{"compound": "clean Nb(110)", "system": "ordered monolayer of the carboxylic acid C5H10O2 (R-COOH → RCOO* + ½ H2, R = butyl), areal density 4.34 nm⁻², 1-molecule supercell", "method": "r2SCAN+rVV10 on rev-vdW-DF2 geometries", "remark": "not checked against measurements", "substrate workfunction (WF) before SAM deposition [eV]": 4.68}